Calculated properties

Cs2ZnPb (Cmcm) by r²SCAN → average Bader volume of Cs 45.3 Å3, average Bader volume of Zn 33.6 Å3, average Bader volume of Pb 57.0 Å3
Ag5 Al1 La6 (Cmmm) by r²SCAN → average Bader volume of La 25.1 Å3, average Bader volume of Ag 30.5 Å3, average Bader volume of Al 30.6 Å3